Simulation summary

Q: What does r2SCAN meta-GGA give for HfPd5 (space group Cmmm)?
A: The volume is 16 Å³/atom.

Task: estimate the r2SCAN+D3(BJ) result for Al7Mo6 (space group R-3m, rhombohedral) (+2% uniaxial strain along [0001]).
Answer: volume 15 Å³/atom

Q: What does MACE-MPA-0 (machine-learned potential) give for NbW8 (space group I4/mmm, tetragonal) (-3% biaxial strain in the (001) plane)?
A: The volume is 16 Å³/atom.

Task: estimate the GGA-PBEsol result for Cr3Se4 (space group P-1, triclinic) (+1.5% biaxial strain in the (001) plane).
Answer: volume 18 Å³/atom

Task: estimate the GFN1-xTB (tight binding) result for B3 BeTe (+0.8% biaxial strain in the (111) plane).
Answer: volume 22 Å³/atom

Q: What does PET-MAD-S 1.6+D3(BJ) (machine-learned potential) give for Al4CCl6O (space group R3m, rhombohedral)?
A: The volume is 26 Å³/atom.

Task: estimate the GGA-PBEsol result for Cu3NiPdSc (space group R3m, rhombohedral).
Answer: volume 13 Å³/atom

Task: estimate the r2SCAN meta-GGA result for SSe3Sn5Te (space group R3m, rhombohedral) (at 2 GPa).
Answer: volume 27 Å³/atom

Task: estimate the MACE-MPA-0+D3(BJ) (machine-learned potential) result for FeGaI6 (space group Cm, monoclinic) (at 1 GPa).
Answer: volume 37 Å³/atom

Task: estimate the WC result for InAlPSb (space group P3m1).
Answer: volume 27 Å³/atom

Q: What does MACE-MPA-0 (machine-learned potential) give for Cd4S5Sn (space group R-3m, rhombohedral)?
A: The volume is 22 Å³/atom.

Q: What does r2SCAN0 give for ZnSiSbP (space group I212121)?
A: The volume is 23 Å³/atom.